At the LDA level, Ni7Al2Pb2 [No. 187] (remark: doubtful: it includes the strain energy of another functional's geometry) shows an E_f of -0.03 eV/atom.

At the PBEsol level, Au2Cl3 [No. 167] shows an E_f of -0.07 eV/atom.

According to SCAN, WAs [I41md] has an E_f of 0.22 eV/atom.

According to MACE-MPA-0 (machine-learned potential), NbMoAl6 [No. 65] has an E_f of -0.36 eV/atom.

According to rSCAN, WRu2 [No. 227] (remark: doubtful: it includes the strain energy of another functional's geometry) has an E_f of 0.40 eV/atom.

At the PET-OMat-S (machine-learned potential) level, GaAl5N6 [No. 156] shows an E_f of -1.31 eV/atom.

At the PBE level, Sb2AlAs3 [No. 156] shows an E_f of -0.02 eV/atom.

At the PBE level, Al4Sb3As [No. 38] shows an E_f of -0.22 eV/atom.

According to rev-vdW-DF2, PbSiAs2 [No. 160] has an E_f of 0.13 eV/atom.

According to MACE-MPA-0 (machine-learned potential), In2AlSb3 [No. 164] has an E_f of 0.01 eV/atom.

At the PBEsol level, ScAlPAs [No. 25] shows an E_f of -0.61 eV/atom.

At the LDA level, ReMoS4 [No. 164] (remark: doubtful: it includes the strain energy of another functional's geometry) shows an E_f of -0.77 eV/atom.

At the PBEsol level, KLaTiBiO6 [No. 216] shows an E_f of -2.31 eV/atom.

At the MACE-MPA-0 (machine-learned potential) level, Li4MoCo3P4 [No. 38] shows an E_f of -0.64 eV/atom.

At the PBE level, wakefieldite (cerium orthovanadate) shows an E_f of -3.01 eV/atom.

According to PBE, AgHZnP2O7 [No. 2] has an E_f of -1.70 eV/atom.